First-principles data

We ran LAK on r2SCAN geometries on a Ga atom (bonded to 4 O; 3.16 Å from the defect) at an O vacancy holding one H (charge -1; as H on metal; the missing O was bonded to 3 In; nearest metals In at 1.6 Å, In at 1.9 Å, In at 2.1 Å, Zn at 3.0 Å and Zn at 3.3 Å) in a-InGaZnO4 at a low density of 4.75 g/cm³ (remark: such values missed their lab check; a learned potential made the glass; it may ionize in a larger cell; metals trap two of the electrons, and in HSE06 such forms are almost never as stable as charge +1) and found that its ⁷¹Ga QCC (C_Q) is -17.6 MHz.